Relaxed structures from a DFT study of interstitial B at the Si core of the Frank partial of vacancy type in SiC (P63mc)

They can include metastable forms and reference structures, such as a clean host or a free molecule. Learned potentials proposed many of the starting structures, and made any amorphous part.

The defect in the perfect supercell (BC384Si384, charge -1), relaxed in r2SCAN:
769
Lattice="15.992 -20.1532 0 15.992 20.1532 0 0 0 12.3107" pbc="T T T"
Si 17.779 -17.615 0.002
C 17.778 -15.724 0
Si 15.99 -15.119 0.003
C 15.992 -13.225 -0.001
C 21.323 -13.226 -0.001
Si 14.214 -12.597 -0.001
C 8.884 -10.698 0
Si 10.662 -10.077 0
C 10.662 -8.187 0
Si 7.108 -7.556 0.002
Si 12.439 -7.558 -0.001
C 7.11 -5.662 0.002
C 12.439 -5.663 -0.001
Si 5.332 -5.037 0.004
Si 10.663 -5.039 0.001
C 10.664 -3.151 0.001
C 5.336 -3.149 0.005
Si 3.558 -2.517 0.009
Si 8.888 -2.519 0.003
Si 14.215 -2.52 -0.001
C 3.562 -0.622 0.004
C 8.888 -0.625 0.002
C 14.214 -0.626 0
Si 5.335 0.001 0.004
Si 10.663 -0.002 0.001
C 5.335 1.89 0.001
C 10.663 1.886 0
Si 7.109 2.519 0.001
Si 12.438 2.517 -0.001
Si 28.438 2.499 0.017
C 7.109 4.413 -0.001
C 12.438 4.41 -0.001
C 28.429 4.413 -0.001
Si 5.332 5.038 0
Si 10.661 5.034 -0.001
Si 15.992 5.034 -0.001
C 10.66 6.921 -0.001
C 15.992 6.921 -0.001
C 21.321 6.928 -0.001
Si 14.215 7.55 -0.001
Si 19.545 7.557 0
Si 24.877 7.559 -0.001
C 14.216 9.442 -0.001
C 19.546 9.451 0.001
Si 21.322 10.077 0.001
C 21.323 11.966 0.002
Si 17.768 12.596 0.003
C 17.766 14.494 0.004
Si 15.979 15.115 0.011
C 15.961 17.013 0.019
C 29.077 -2.195 1.154
Si 27.335 -2.374 1.435
Si 15.076 -17.66 1.538
C 15.101 -15.745 1.538
Si 13.325 -15.122 1.537
Si 18.66 -15.111 1.54
C 13.326 -13.226 1.537
C 18.659 -13.222 1.539
Si 11.551 -12.596 1.537
Si 16.879 -12.596 1.538
C 11.55 -10.699 1.538
C 16.88 -10.7 1.537
C 22.209 -10.702 1.537
Si 7.996 -10.076 1.539
Si 13.327 -10.078 1.538
Si 18.657 -10.077 1.537
C 7.997 -8.188 1.54
C 13.327 -8.188 1.538
C 18.656 -8.188 1.536
C 23.985 -8.192 1.535
Si 9.774 -7.557 1.539
Si 15.103 -7.558 1.537
Si 20.433 -7.557 1.536
Si 25.764 -7.564 1.536
C 9.775 -5.662 1.539
C 15.103 -5.663 1.537
C 20.432 -5.662 1.534
C 25.762 -5.669 1.534
Si 7.998 -5.039 1.541
Si 13.327 -5.04 1.538
Si 18.656 -5.039 1.535
Si 23.987 -5.036 1.533
C 8.001 -3.15 1.541
C 13.327 -3.151 1.538
C 18.653 -3.15 1.536
C 2.669 -3.147 1.544
C 23.976 -3.145 1.531
Si 6.223 -2.519 1.543
Si 11.551 -2.52 1.539
Si 16.878 -2.52 1.537
Si 22.202 -2.516 1.534
C 0.891 -0.608 1.537
C 6.225 -0.624 1.542
C 11.551 -0.626 1.539
C 16.876 -0.625 1.537
C 22.197 -0.622 1.534
C 27.351 -0.494 1.543
Si 29.29 -0.305 1.496
Si 2.667 0.003 1.543
Si 7.999 -0.001 1.541
Si 13.326 -0.002 1.538
Si 18.653 -0.001 1.536
Si 23.977 0.001 1.532
C 29.314 1.825 1.534
C 2.673 1.894 1.54
C 7.999 1.887 1.54
C 13.326 1.886 1.538
C 18.654 1.888 1.536
C 23.982 1.892 1.535
Si 4.445 2.521 1.541
Si 9.774 2.517 1.539
Si 15.103 2.517 1.538
Si 20.433 2.519 1.536
Si 25.762 2.53 1.536
C 4.446 4.416 1.539
C 9.774 4.411 1.538
C 15.103 4.41 1.538
C 20.433 4.414 1.537
C 25.759 4.425 1.536
Si 7.996 5.035 1.538
Si 13.326 5.033 1.538
Si 18.657 5.036 1.537
Si 23.987 5.042 1.536
C 7.995 6.923 1.538
C 13.326 6.92 1.538
C 18.657 6.924 1.538
C 23.986 6.931 1.538
Si 6.218 7.557 1.538
Si 11.549 7.551 1.538
Si 16.881 7.552 1.539
Si 22.211 7.559 1.538
C 11.548 9.442 1.537
C 16.882 9.444 1.54
C 22.21 9.454 1.539
Si 7.994 10.073 1.537
Si 13.326 10.065 1.538
Si 18.657 10.074 1.54
C 13.328 11.95 1.54
C 18.659 11.961 1.54
Si 15.127 12.556 1.543
Si 20.434 12.597 1.541
C 15.149 14.424 1.549
C 20.437 14.491 1.542
Si 18.657 15.117 1.545
Si 13.336 14.928 1.553
Si 16.879 17.65 1.558
B 13.526 16.772 1.857
C 26.668 -3.14 3.047
C 15.998 -18.259 3.079
Si 17.768 -17.631 3.077
C 17.771 -15.735 3.077
Si 15.988 -15.121 3.073
C 10.661 -13.224 3.076
C 15.992 -13.227 3.076
C 21.323 -13.226 3.077
Si 14.214 -12.597 3.075
Si 19.545 -12.594 3.077
C 8.884 -10.699 3.078
C 14.215 -10.7 3.076
C 19.546 -10.699 3.076
Si 10.662 -10.077 3.077
Si 15.991 -10.078 3.076
Si 21.322 -10.077 3.076
C 10.662 -8.188 3.077
C 15.991 -8.188 3.076
C 21.321 -8.188 3.075
Si 7.109 -7.557 3.079
Si 12.438 -7.558 3.077
Si 17.768 -7.558 3.075
Si 23.099 -7.557 3.074
C 7.111 -5.663 3.08
C 12.439 -5.663 3.077
C 17.767 -5.663 3.074
C 23.097 -5.662 3.072
Si 5.334 -5.039 3.082
Si 10.663 -5.039 3.078
Si 15.991 -5.04 3.075
Si 21.321 -5.038 3.073
Si 26.662 -5.038 3.065
C 5.339 -3.15 3.082
C 10.664 -3.151 3.078
C 15.99 -3.151 3.075
C 21.316 -3.15 3.073
Si 3.562 -2.518 3.087
Si 8.887 -2.52 3.08
Si 14.214 -2.52 3.077
Si 19.541 -2.519 3.074
Si 24.871 -2.512 3.076
C 3.562 -0.622 3.082
C 8.888 -0.625 3.079
C 14.214 -0.626 3.077
C 19.538 -0.624 3.075
C 24.839 -0.617 3.09
C 30.254 -0.642 3.143
Si 0.006 0.008 3.09
Si 5.335 0 3.081
Si 10.662 -0.002 3.078
Si 15.99 -0.002 3.076
Si 21.316 0.001 3.075
Si 26.599 0.057 3.095
C 5.336 1.889 3.08
C 10.663 1.886 3.078
C 15.99 1.886 3.076
C 21.318 1.89 3.075
C 26.634 1.93 3.093
Si 7.109 2.518 3.079
Si 12.438 2.517 3.077
Si 17.767 2.518 3.075
Si 23.097 2.522 3.075
Si 28.44 2.494 3.051
C 7.109 4.413 3.078
C 12.438 4.41 3.077
C 17.768 4.412 3.076
C 23.097 4.418 3.076
C 28.429 4.41 3.074
Si 5.332 5.038 3.078
Si 10.661 5.034 3.077
Si 15.992 5.034 3.077
Si 21.322 5.039 3.076
Si 26.655 5.036 3.076
C 10.66 6.921 3.077
C 15.992 6.921 3.078
C 21.321 6.928 3.077
Si 8.882 7.553 3.077
Si 14.215 7.551 3.078
Si 19.545 7.557 3.078
Si 24.877 7.559 3.076
C 8.88 9.444 3.076
C 14.216 9.442 3.079
C 19.546 9.451 3.079
Si 10.656 10.063 3.076
Si 15.995 10.063 3.084
Si 21.322 10.077 3.078
C 10.651 11.943 3.076
C 16.001 11.944 3.09
C 21.324 11.965 3.079
Si 12.428 12.557 3.096
Si 17.776 12.59 3.084
C 12.42 14.426 3.116
C 17.786 14.48 3.09
Si 16.011 15.107 3.09
C 16.116 16.991 3.147
Si 14.369 17.631 3.314
Si 15.101 -17.635 4.613
C 15.103 -15.737 4.616
Si 13.323 -15.119 4.609
Si 18.657 -15.115 4.615
C 13.326 -13.225 4.614
C 18.658 -13.225 4.615
Si 11.55 -12.595 4.614
Si 16.879 -12.597 4.614
C 11.55 -10.698 4.615
C 16.88 -10.7 4.614
C 22.21 -10.701 4.615
Si 7.996 -10.076 4.616
Si 13.327 -10.077 4.614
Si 18.656 -10.077 4.615
C 7.997 -8.188 4.617
C 13.327 -8.188 4.615
C 18.656 -8.188 4.614
C 23.986 -8.19 4.613
Si 9.774 -7.557 4.616
Si 15.103 -7.558 4.614
Si 20.433 -7.557 4.613
Si 25.764 -7.557 4.612
C 9.776 -5.662 4.617
C 15.103 -5.663 4.614
C 20.431 -5.663 4.612
C 25.764 -5.66 4.608
Si 7.999 -5.039 4.619
Si 13.327 -5.04 4.615
Si 18.656 -5.039 4.613
Si 23.988 -5.038 4.611
C 2.716 -3.152 4.648
C 8.002 -3.151 4.619
C 13.326 -3.151 4.615
C 18.652 -3.151 4.613
C 23.982 -3.151 4.61
Si 6.226 -2.519 4.622
Si 11.551 -2.52 4.617
Si 16.878 -2.52 4.614
Si 22.206 -2.517 4.612
Si 27.554 -2.502 4.605
C 0.916 -0.62 4.631
C 6.226 -0.624 4.62
C 11.551 -0.626 4.617
C 16.876 -0.625 4.615
C 22.194 -0.622 4.618
C 27.537 -0.607 4.605
Si 2.679 0.004 4.625
Si 7.999 -0.001 4.618
Si 13.326 -0.002 4.616
Si 18.653 -0.001 4.614
Si 23.969 0.004 4.62
Si 29.329 0.008 4.613
C 2.672 1.893 4.618
C 7.999 1.887 4.617
C 13.326 1.886 4.616
C 18.653 1.888 4.614
C 23.979 1.896 4.617
C 29.317 1.895 4.615
Si 4.445 2.521 4.618
Si 9.774 2.517 4.617
Si 15.103 2.517 4.615
Si 20.431 2.52 4.614
Si 25.758 2.54 4.621
C 4.445 4.416 4.617
C 9.774 4.411 4.616
C 15.103 4.41 4.616
C 20.432 4.415 4.614
C 25.757 4.431 4.62
Si 7.996 5.036 4.617
Si 13.326 5.034 4.616
Si 18.657 5.036 4.615
Si 23.985 5.044 4.616
C 7.995 6.924 4.616
C 13.326 6.921 4.617
C 18.657 6.924 4.617
C 23.985 6.933 4.615
Si 6.219 7.557 4.615
Si 11.549 7.552 4.616
Si 16.881 7.552 4.618
Si 22.21 7.56 4.616
C 11.549 9.444 4.616
C 16.883 9.444 4.622
C 22.21 9.454 4.617
Si 7.995 10.075 4.614
Si 13.33 10.063 4.621
Si 18.659 10.073 4.62
C 13.332 11.944 4.627
C 18.663 11.96 4.623
Si 15.105 12.59 4.62
Si 20.438 12.595 4.621
C 15.107 14.487 4.623
C 20.446 14.488 4.624
Si 13.325 15.108 4.63
Si 18.672 15.114 4.628
C 29.316 -3.161 4.726
Si 16.947 17.639 4.66
C 23.096 -5.664 6.149
Si 21.32 -5.039 6.15
Si 26.654 -5.036 6.149
C 21.316 -3.151 6.149
C 26.65 -3.147 6.141
Si 24.875 -2.517 6.147
Si 26.652 0.005 6.148
Si 28.427 2.525 6.146
C 15.994 -18.262 6.156
Si 17.769 -17.633 6.156
C 17.77 -15.737 6.155
Si 15.99 -15.116 6.153
C 10.661 -13.219 6.155
C 15.992 -13.225 6.153
C 21.323 -13.226 6.154
Si 14.215 -12.595 6.152
Si 19.545 -12.596 6.154
C 8.884 -10.697 6.155
C 14.215 -10.699 6.153
C 19.545 -10.7 6.153
Si 10.662 -10.076 6.154
Si 15.992 -10.078 6.153
Si 21.322 -10.077 6.153
C 10.662 -8.187 6.155
C 15.991 -8.188 6.153
C 21.321 -8.189 6.152
Si 7.11 -7.557 6.157
Si 12.439 -7.558 6.154
Si 17.768 -7.558 6.152
Si 23.098 -7.557 6.151
C 7.115 -5.663 6.159
C 12.44 -5.663 6.154
C 17.766 -5.663 6.151
Si 5.339 -5.038 6.162
Si 10.663 -5.039 6.156
Si 15.991 -5.04 6.153
C 5.353 -3.151 6.169
C 10.665 -3.151 6.156
C 15.989 -3.151 6.152
Si 3.583 -2.517 6.175
Si 8.889 -2.52 6.158
Si 14.214 -2.52 6.154
Si 19.541 -2.519 6.151
C 3.571 -0.622 6.164
C 8.889 -0.625 6.157
C 14.213 -0.626 6.154
C 19.536 -0.624 6.154
C 24.869 -0.621 6.151
C 30.21 -0.619 6.162
Si 0.005 0 6.158
Si 5.34 0.001 6.161
Si 10.663 -0.002 6.156
Si 15.989 -0.002 6.153
Si 21.312 0.001 6.154
C 5.336 1.89 6.157
C 10.663 1.886 6.155
C 15.99 1.886 6.154
C 21.315 1.89 6.153
C 26.647 1.897 6.153
Si 7.11 2.519 6.156
Si 12.438 2.517 6.155
Si 17.766 2.518 6.153
Si 23.093 2.523 6.153
C 7.109 4.414 6.155
C 12.438 4.41 6.155
C 17.767 4.412 6.154
C 23.094 4.419 6.154
C 28.426 4.422 6.152
Si 5.331 5.038 6.155
Si 10.661 5.035 6.155
Si 15.991 5.034 6.155
Si 21.32 5.04 6.154
Si 26.651 5.045 6.154
C 10.661 6.922 6.155
C 15.992 6.921 6.156
C 21.321 6.928 6.155
Si 8.884 7.556 6.154
Si 14.216 7.551 6.156
Si 19.546 7.557 6.156
Si 24.876 7.561 6.154
C 8.883 9.449 6.153
C 14.218 9.442 6.159
C 19.547 9.451 6.158
Si 10.661 10.073 6.153
Si 15.993 10.073 6.158
Si 21.323 10.077 6.157
C 10.659 11.96 6.152
C 15.995 11.961 6.16
C 21.326 11.964 6.159
Si 12.438 12.589 6.159
Si 17.771 12.596 6.159
C 12.435 14.478 6.165
C 17.774 14.49 6.162
Si 15.996 15.119 6.164
C 16.007 17.007 6.178
Si 14.218 17.64 6.204
Si 15.101 -17.632 7.693
C 15.102 -15.734 7.693
Si 13.324 -15.11 7.689
Si 18.656 -15.115 7.693
C 13.327 -13.22 7.691
C 18.658 -13.225 7.693
Si 11.55 -12.59 7.692
Si 16.879 -12.595 7.692
C 11.55 -10.696 7.693
C 16.88 -10.699 7.692
C 22.21 -10.701 7.692
Si 7.996 -10.075 7.695
Si 13.327 -10.076 7.693
Si 18.656 -10.077 7.692
C 7.998 -8.187 7.696
C 13.327 -8.187 7.693
C 18.655 -8.188 7.691
C 23.986 -8.19 7.69
Si 9.774 -7.557 7.695
Si 15.104 -7.558 7.692
Si 20.432 -7.558 7.69
Si 25.764 -7.557 7.691
C 9.777 -5.663 7.695
C 15.103 -5.663 7.692
C 20.429 -5.664 7.688
C 25.761 -5.663 7.688
Si 8.001 -5.039 7.698
Si 13.327 -5.04 7.693
Si 18.654 -5.039 7.689
Si 23.985 -5.038 7.687
C 8.006 -3.151 7.7
C 13.327 -3.151 7.693
C 18.649 -3.151 7.688
C 29.313 -3.155 7.706
C 2.679 -3.148 7.707
C 23.979 -3.149 7.683
Si 6.232 -2.518 7.704
Si 11.551 -2.52 7.695
Si 16.876 -2.52 7.691
Si 22.205 -2.518 7.686
Si 27.538 -2.516 7.687
C 0.9 -0.621 7.698
C 6.231 -0.624 7.698
C 11.551 -0.626 7.695
C 16.873 -0.625 7.692
C 22.203 -0.622 7.689
C 27.538 -0.619 7.689
Si 2.673 0.001 7.698
Si 8.003 -0.001 7.696
Si 13.326 -0.002 7.694
Si 18.649 -0.001 7.691
Si 23.984 0.003 7.688
Si 29.318 0.008 7.683
C 2.67 1.891 7.696
C 8 1.888 7.695
C 13.326 1.886 7.693
C 18.652 1.888 7.691
C 23.981 1.893 7.689
C 29.313 1.9 7.688
Si 4.444 2.52 7.695
Si 9.775 2.518 7.694
Si 15.102 2.517 7.693
Si 20.429 2.521 7.691
Si 25.761 2.524 7.689
C 4.444 4.415 7.694
C 9.774 4.412 7.694
C 15.103 4.41 7.693
C 20.43 4.416 7.692
C 25.76 4.421 7.691
Si 7.997 5.037 7.694
Si 13.326 5.034 7.694
Si 18.655 5.037 7.693
Si 23.985 5.042 7.691
C 7.996 6.925 7.693
C 13.326 6.92 7.694
C 18.656 6.925 7.694
C 23.986 6.931 7.693
Si 6.219 7.558 7.693
Si 11.549 7.554 7.693
Si 16.88 7.555 7.694
Si 22.21 7.559 7.694
C 11.55 9.447 7.692
C 16.882 9.449 7.696
C 22.212 9.454 7.695
Si 7.996 10.075 7.692
Si 13.328 10.071 7.695
Si 18.658 10.076 7.696
C 13.328 11.957 7.696
C 18.659 11.964 7.698
Si 15.104 12.595 7.698
Si 20.436 12.597 7.697
C 15.104 14.49 7.701
C 20.439 14.491 7.699
Si 13.322 15.112 7.699
Si 18.661 15.117 7.701
Si 16.893 17.638 7.71
C 15.993 -18.26 9.233
Si 17.77 -17.632 9.235
C 17.77 -15.735 9.233
Si 15.99 -15.113 9.232
C 10.659 -13.217 9.23
C 15.992 -13.223 9.231
C 21.323 -13.226 9.231
Si 14.214 -12.595 9.232
Si 19.545 -12.594 9.231
C 8.884 -10.697 9.233
C 14.215 -10.699 9.232
C 19.545 -10.7 9.23
Si 10.662 -10.075 9.233
Si 15.992 -10.077 9.231
Si 21.321 -10.077 9.23
C 10.662 -8.187 9.233
C 15.991 -8.188 9.231
C 21.32 -8.189 9.229
Si 7.109 -7.556 9.235
Si 12.439 -7.557 9.232
Si 17.768 -7.558 9.23
Si 23.097 -7.559 9.228
C 7.111 -5.662 9.236
C 12.44 -5.663 9.233
C 17.767 -5.663 9.229
C 23.092 -5.666 9.223
Si 5.334 -5.038 9.238
Si 10.664 -5.039 9.234
Si 15.991 -5.04 9.231
Si 21.317 -5.039 9.226
Si 26.65 -5.035 9.229
C 10.666 -3.151 9.235
C 15.989 -3.151 9.231
C 21.306 -3.151 9.22
C 5.339 -3.15 9.241
C 26.643 -3.145 9.223
Si 3.561 -2.516 9.244
Si 8.89 -2.519 9.237
Si 14.214 -2.52 9.232
Si 19.536 -2.519 9.225
Si 24.868 -2.517 9.221
C 3.571 -0.622 9.233
C 8.89 -0.625 9.236
C 14.213 -0.626 9.232
C 19.534 -0.624 9.227
C 24.868 -0.62 9.226
C 30.206 -0.619 9.203
Si 0.003 0.001 9.232
Si 5.341 0.001 9.234
Si 10.664 -0.002 9.234
Si 15.989 -0.002 9.231
Si 21.311 0.002 9.224
Si 26.651 0.005 9.231
C 5.337 1.89 9.233
C 10.663 1.886 9.233
C 15.99 1.886 9.232
C 21.315 1.891 9.227
C 26.646 1.898 9.225
Si 7.11 2.519 9.233
Si 12.438 2.517 9.233
Si 17.766 2.518 9.231
Si 23.093 2.524 9.227
Si 28.422 2.539 9.224
C 7.109 4.414 9.232
C 12.438 4.41 9.232
C 17.767 4.412 9.232
C 23.094 4.42 9.229
C 28.424 4.431 9.225
Si 5.332 5.038 9.232
Si 10.661 5.035 9.232
Si 15.991 5.034 9.232
Si 21.32 5.04 9.23
Si 26.649 5.048 9.227
C 10.661 6.922 9.232
C 15.992 6.921 9.232
C 21.321 6.929 9.232
Si 8.884 7.555 9.232
Si 14.216 7.552 9.232
Si 19.545 7.558 9.233
Si 24.875 7.562 9.232
C 8.883 9.449 9.231
C 14.217 9.443 9.232
C 19.546 9.452 9.234
Si 10.661 10.072 9.231
Si 15.993 10.073 9.233
Si 21.323 10.077 9.234
C 10.659 11.958 9.229
C 15.993 11.961 9.235
C 21.324 11.966 9.236
Si 12.436 12.59 9.232
Si 17.769 12.597 9.236
C 12.432 14.481 9.233
C 17.77 14.491 9.239
Si 15.99 15.118 9.241
C 15.996 17.008 9.244
Si 14.21 17.636 9.207
C 23.952 -3.153 10.743
C 29.308 -3.168 10.704
Si 29.327 0.053 10.729
Si 15.103 -17.624 10.772
C 15.104 -15.729 10.769
Si 13.322 -15.116 10.772
Si 18.659 -15.111 10.771
C 13.326 -13.223 10.77
C 18.659 -13.222 10.769
Si 11.55 -12.594 10.771
Si 16.879 -12.596 10.771
C 11.55 -10.698 10.771
C 16.88 -10.7 10.77
C 22.209 -10.702 10.769
Si 7.996 -10.076 10.772
Si 13.327 -10.077 10.771
Si 18.656 -10.077 10.77
C 7.997 -8.187 10.773
C 13.327 -8.188 10.771
C 18.656 -8.188 10.769
C 23.984 -8.192 10.768
Si 9.774 -7.557 10.772
Si 15.104 -7.558 10.77
Si 20.433 -7.557 10.768
Si 25.761 -7.562 10.766
C 9.775 -5.662 10.773
C 15.103 -5.663 10.77
C 20.431 -5.663 10.767
C 25.755 -5.67 10.762
Si 7.998 -5.038 10.774
Si 13.328 -5.04 10.771
Si 18.655 -5.039 10.768
Si 23.98 -5.04 10.761
C 2.67 -3.15 10.782
C 13.328 -3.151 10.772
C 18.652 -3.15 10.767
C 8.001 -3.15 10.775
Si 6.224 -2.518 10.778
Si 11.552 -2.52 10.773
Si 16.877 -2.52 10.769
Si 22.19 -2.517 10.755
Si 27.537 -2.505 10.771
C 0.922 -0.617 10.76
C 6.226 -0.623 10.775
C 11.551 -0.625 10.773
C 16.875 -0.625 10.77
C 22.189 -0.622 10.759
C 27.541 -0.605 10.776
Si 2.683 0.004 10.768
Si 8 -0.001 10.774
Si 13.326 -0.002 10.772
Si 18.652 -0.001 10.768
Si 23.965 0.006 10.755
C 2.674 1.895 10.773
C 7.999 1.888 10.773
C 13.326 1.886 10.771
C 18.653 1.888 10.769
C 23.978 1.897 10.762
C 29.309 1.926 10.751
Si 4.446 2.522 10.772
Si 9.774 2.518 10.772
Si 15.103 2.517 10.771
Si 20.431 2.52 10.768
Si 25.758 2.539 10.759
C 4.446 4.417 10.771
C 9.774 4.412 10.771
C 15.103 4.411 10.771
C 20.432 4.415 10.77
C 25.758 4.431 10.762
Si 7.996 5.036 10.771
Si 13.326 5.034 10.771
Si 18.657 5.036 10.77
Si 23.985 5.044 10.768
C 7.995 6.924 10.77
C 13.326 6.921 10.771
C 18.657 6.924 10.771
C 23.985 6.933 10.77
Si 6.218 7.557 10.77
Si 11.549 7.552 10.771
Si 16.881 7.552 10.77
Si 22.21 7.56 10.771
C 11.549 9.445 10.77
C 16.883 9.444 10.769
C 22.21 9.455 10.773
Si 7.994 10.074 10.769
Si 13.328 10.065 10.769
Si 18.657 10.076 10.773
C 13.329 11.947 10.766
C 18.659 11.964 10.774
Si 15.103 12.589 10.775
Si 20.435 12.597 10.774
C 15.102 14.484 10.778
C 20.436 14.491 10.776
Si 13.324 15.108 10.77
Si 18.657 15.116 10.779
Si 16.886 17.642 10.786
Si 14.224 17.778 12.107
C 30.306 -0.497 12.164
C 16.016 -18.225 12.308
C 10.661 -13.223 12.308
Si 19.545 -12.594 12.309
C 14.215 -10.7 12.309
C 19.545 -10.699 12.309
Si 15.991 -10.078 12.309
Si 21.322 -10.077 12.308
C 15.992 -8.188 12.309
C 21.321 -8.188 12.307
Si 17.768 -7.558 12.308
Si 23.098 -7.557 12.307
C 17.767 -5.663 12.307
C 23.096 -5.662 12.305
Si 15.992 -5.04 12.309
Si 21.32 -5.037 12.305
Si 26.642 -5.045 12.303
C 15.99 -3.151 12.309
C 26.571 -3.167 12.255
C 21.314 -3.149 12.304
Si 19.54 -2.519 12.306
Si 24.825 -2.518 12.273
C 19.537 -0.624 12.307
C 24.834 -0.62 12.283
Si 15.99 -0.002 12.309
Si 21.314 0.001 12.305
Si 0.043 0.055 12.283
Si 26.601 0.053 12.29
C 15.99 1.886 12.309
C 21.317 1.89 12.307
C 26.634 1.927 12.29
Si 17.767 2.518 12.309
Si 23.097 2.522 12.306
C 17.768 4.412 12.309
C 23.097 4.418 12.307
Si 21.322 5.039 12.309
Si 26.655 5.037 12.307
Si 8.882 7.553 12.309
C 8.88 9.445 12.308
Si 10.657 10.066 12.309
Si 15.995 10.063 12.307
C 10.652 11.948 12.307
C 15.998 11.943 12.305
Si 12.428 12.568 12.297
C 12.421 14.448 12.289
